First-principles data

Formula, Case, Theory, Remark, Quadrupole coupling C_Q of ¹¹⁵In [MHz]
amorphous form of InGaZnO₄, "In atom (bonded to 6 O; 3.21 Å from the defect) at interstitial H (charge -1; as a hydroxyl; nearest metals Ga at 2.2 Å, Zn at 2.4 Å, Ga at 2.4 Å, In at 2.9 Å and Ga at 3.0 Å)", LAK on r²SCAN geometries, "such values missed their lab check, which had only other elements; a learned potential made the glass; metals trap two of the electrons, and in HSE06 such forms are almost never as stable as charge +1; includes a lasting rearrangement of the glass", 168